At the rev-vdW-DF2 level, a (0 1 0)-oriented surface of Pt$_{2}$AgCu$_{3}$ (Amm2) (film thickness 7.4 Å) (remark: doubtful) shows a density of electronic states g(E) within roughly 0.2 eV on either side of the Fermi level of 0.386 states/eV per atom. At the DFT (LDA) level, a (1 1 0)-oriented surface of FeCoPtNi (P4mm) (film thickness 5.5 Å) (remark: doubtful) shows a density of electronic states g(E) within roughly 0.2 eV on either side of the Fermi level of 1.299 states/eV per atom and a highest spin moment of any atom of 2.899 μ_B. At the DFT-PBEsol level, SnGe2 (P-3m1) shows a density of electronic states g(E) within roughly 0.2 eV on either side of the Fermi level of 0.057 states/eV per atom. According to DFT-PBEsol, the (010) surface of Fe3CoPdNi (Cm) (3.6 Å film) has a density of electronic states g(E) within roughly 0.2 eV on either side of the Fermi level of 1.203 states/eV per atom, a spin polarization ratio near the Fermi energy of -70.69 % and a highest spin moment of any atom of 2.921 μ_B. According to DFT-PBEsol, a (1 1 0)-oriented surface of MnFePdNi (Pmm2) (film thickness 8.5 Å) has a density of electronic states g(E) within roughly 0.2 eV on either side of the Fermi level of 0.824 states/eV per atom, a spin polarization ratio near the Fermi energy of -53.63 % and a highest spin moment of any atom of 3.681 μ_B. At the rev-vdW-DF2 level, TaSSe (P2$_{1}$/m) shows a density of electronic states g(E) within roughly 0.2 eV on either side of the Fermi level of 0.475 states/eV per atom. At the DFT-PBEsol level, a (1 0 0)-oriented surface of SrCuMnAs$_{2}$ (I-4m2) (film thickness 8.1 Å) shows a density of electronic states g(E) within roughly 0.2 eV on either side of the Fermi level of 0.334 states/eV per atom, a spin polarization ratio near the Fermi energy of 71.55 % and a highest spin moment of any atom of 3.610 μ_B. At the DFT-PBEsol level, a (10-10)-oriented surface of AuCuSn$_{2}$ (P-3m1) (film thickness 3.7 Å) (remark: doubtful) shows a density of electronic states g(E) within roughly 0.2 eV on either side of the Fermi level of 0.534 states/eV per atom. At the DFT-PBE level, the (100) surface of GaBi (P4/nmm) (4.7 Å film) shows a density of electronic states g(E) within roughly 0.2 eV on either side of the Fermi level of 0.287 states/eV per atom. According to RPBE, the (110) surface of rock-salt ScN (Fm-3m) (11.2 Å film) (remark: doubtful) has a density of electronic states g(E) within roughly 0.2 eV on either side of the Fermi level of 0.048 states/eV per atom. At the PBE+SOC level, a (1 1 0)-oriented surface of CsCl-type RuAl (film thickness 4.2 Å) shows a density of electronic states g(E) within roughly 0.2 eV on either side of the Fermi level of 1.534 states/eV per atom. At the DFT-PBE level, a (11-20)-oriented surface of CoNiSi$_{4}$ (R-3m) (film thickness 3.8 Å) shows a density of electronic states g(E) within roughly 0.2 eV on either side of the Fermi level of 0.495 states/eV per atom. At the DFT-PBEsol level, a (1 1 0)-oriented surface of AgTaS$_{3}$ (Cmcm) (film thickness 13.0 Å) shows a density of electronic states g(E) within roughly 0.2 eV on either side of the Fermi level of 0.057 states/eV per atom. According to DFT-PBE, VTaC$_{2}$ (P4/mmm) has a density of electronic states g(E) within roughly 0.2 eV on either side of the Fermi level of 0.511 states/eV per atom, an average v$_{F}$ of 5.116 10⁵ m/s, an isotropic shear modulus μ (Hill approximation) of 214.6 GPa, an isotropic Young's modulus in the Voigt–Reuss–Hill (VRH) scheme of 522.7 GPa, an elastic modulus C$_{11}$ of 588.8 GPa and an elastic modulus C$_{12}$ of 224.3 GPa. According to DFT-PBEsol, a (1 1 0)-oriented surface of fct FePt (film thickness 7.6 Å) has a density of electronic states g(E) within roughly 0.2 eV on either side of the Fermi level of 1.094 states/eV per atom, a spin polarization ratio near the Fermi energy of -54.70 % and a highest spin moment of any atom of 3.149 μ_B. According to DFT-PBEsol, a (0 0 1)-oriented surface of bcc In (film thickness 11.2 Å) (remark: doubtful) has a density of electronic states g(E) within roughly 0.2 eV on either side of the Fermi level of 0.495 states/eV per atom.